According to r2SCAN on HSE06 geometries, a Co$_\text{Si}$ center in sinoite (Si$_2$N$_2$O) (q = 0, S = 5/2, approximately C1 symmetry) has a N↑ − N↓ summed over all Co atoms of 3.08 electrons, a N↑ − N↓ summed over all N atoms of 1.44 electrons, a N↑ − N↓ summed over all O atoms of 0.35 electrons and a N↑ − N↓ summed over all Si atoms of 0.12 electrons.